First-principles data

| compound | symmetry | case | functional | remark | result |
|---|---|---|---|---|---|
| Li₂SiF₆ (lithium hexafluorosilicate) | P321, No. 150 | - | DFT-r2SCAN | - | bulk modulus B 53 GPa |
| MgHg₇Te₈ | F4̄3m, No. 216 | - | r2SCAN+rVV10 | - | density 7.35 g/cm³; energy above the convex hull of competing phases 7 meV atom⁻¹; cohesive energy Ec 1.95 eV atom⁻¹; N(EF) 0.00 per eV per atom |
| FeNi₃ | P6₃/mmc, No. 194 | - | DFT-r2SCAN | - | shear modulus G 99 GPa; elastic modulus 256 GPa |
| CuAu₂TiSe₄ | P2₁/m, No. 11 | - | r2SCAN+rVV10 | - | E_f -0.5 eV atom⁻¹ |
| ZnFe₂GeN₄ | I4̄, No. 82 | - | DFT-r2SCAN | - | E_f -0.2 eV atom⁻¹ |
| Fe3Co4Zn | P4/mbm | - | DFT-r2SCAN | - | atomic volume 11 Å³ per atom |
| Mo4C | P4/mmm | - | DFT-r2SCAN | - | atomic volume 14 Å³ per atom |
| NaSr3RuO6 | R-3c | double counting: following, bands: r2scan, kelvin: 600 | r2SCAN+DMFT at 600 K, paramagnetic | - | energy gap from paramagnetic DMFT 1.4 eV; largest persistent on-site moment along one axis in the paramagnetic DMFT solution 2.37 Bohr magnetons; largest DMFT instantaneous on-site magnetic moment (z component) 2.68 Bohr magnetons |
| Sc2Mn3Ni | R-3m | (01-15) surface | DFT-r2SCAN | - | γ_surf 1.7 J/m2 |
| CaIn₂O₂ | Cm, No. 8 | - | DFT-r2SCAN | - | density 5.74 g/cm³; energy above the convex hull of competing phases 102 meV atom⁻¹; cohesive energy Ec 4.33 eV atom⁻¹; N(EF) 0.14 per eV per atom |
| MgZnNiPtS₄ | P1̄, No. 2 | - | r2SCAN+rVV10 | - | net magnetic moment μ 0.0 μB per atom |
| SrIrO₄ | Pbcm, No. 57 | - | DFT-r2SCAN | - | atomic volume 13 Å³ per atom |
| Ho₂Mn₂Fe₂Ge₂CN | C2/m, No. 12 | - | DFT-r2SCAN | 4f moments left out | net magnetic moment μ 0.0 μB per atom |
| MoSbO₅ | Pc, No. 7 | - | HSE06+D3 | - | net magnetic moment μ 0.0 μB per atom |
| ThFe₂B₂ | Fddd, No. 70 | - | DFT-r2SCAN | - | atomic volume 13 Å³ per atom |
| Ni₁₁Sb | P4/nmm, No. 129 | double counting: fixed, bands: r2scan, kelvin: 600 | r2SCAN+DMFT at 600 K with a fixed double counting | - | spectral weight on magnetic ions normalised to the total at the poorer edge of the DMFT energy gap, assigned 0 if there is no gap or a broad band sets it 0.00 % |
| Zr₃BN₅ | P4/ncc, No. 130 | - | DFT-r2SCAN | - | calculated band gap 1.3 eV |
| MgWMo2Se6 | P-1 | - | r2SCAN+rVV10 | - | density 7.14 g/cm³; energy above the convex hull of competing phases 85 meV atom⁻¹; cohesive energy Ec 4.60 eV atom⁻¹ |
| CrAgGe2 | Pmm2 | - | DFT-r2SCAN | - | largest local moment 3.01 Bohr magnetons; saturation magnetisation μ_0M_s 0.00 T; absolute spin polarisation at the Fermi level 3 % |
| NiZrWN₄ | Cmcm, No. 63 | - | DFT-r2SCAN | - | largest local moment 1.40 Bohr magnetons; saturation magnetisation μ_0M_s 0.00 T; energy gain of the FM state over the most stable alternative spin configuration -60 meV per magnetic atom |
| (111)-oriented Sc₃RhO₆ surface | Ia3̄, No. 206 | - | r2SCAN+rVV10 | - | IP 5.0 eV |
| Co2Si3 | P-3m1 | (10-10) surface, no spin | DFT-r2SCAN | - | γ_surf 1.5 J/m2 |
| NaAlHfSe4 | C2/m | - | DFT-r2SCAN | - | E_f -1.3 eV atom⁻¹ |
| NbV₃Pd₈ | Pmmm, No. 47 | - | DFT-r2SCAN | - | atomic volume 15 Å³ per atom |